formula, case, method, remark, quadrupole coupling C_Q of ¹⁷O [MHz], field-gradient asymmetry η
"InGaZnO₄ (amorphous, low density, 5.53 g/cm³)", "O atom (neighbours Zn at 1.86 Å (which has 3 O), In at 2.03 Å (4 O), In at 2.19 Å (6 O); 2.82 Å from the defect) at an O vacancy (charge +2; the missing O was bonded to 2 In and 1 Ga; nearest metals In at 2.4 Å, In at 2.5 Å, Ga at 2.9 Å, Ga at 3.0 Å and Zn at 3.1 Å)", r2SCAN meta-GGA, such values missed their lab check; a learned potential made the glass, 6.28, 0.47